First-principles data

Crystal, Space group, Case, Functional, Remark, ω_max(Γ) [cm^-1]
tetragonal Sn₂Mn₂Y, I4/mmm, -, DFT-HSE06, not the ground state; without LO-TO splitting, 208
Mg2Cd2SeTe3, Amm2, -, DFT-r2SCAN, without LO-TO splitting, 275
Hf2W3, R-3m, -, DFT-r2SCAN, without LO-TO splitting, 184
tetragonal SnCdK₂S₄, I4̄2m, ε_biax = +1.5% in the (110) plane, DFT-PBEsol, without LO-TO splitting, 344
CuAg3Si2Se6, P1, at 1 GPa, DFT-HSE06, without LO-TO splitting, 469
Ga3AlAs3Sb, R3m, -, DFT-PBEsol, without LO-TO splitting, 336
Al3B2As5, R3m, +1.2% biaxial strain in the (10-10) plane, DFT-PBEsol, without LO-TO splitting, 640
monoclinic CdSbP, C2, "under uniaxial strain of +1.5% in the [100] direction, other dimensions fixed", MACE-MPA-0 (machine-learned potential), without LO-TO splitting, 351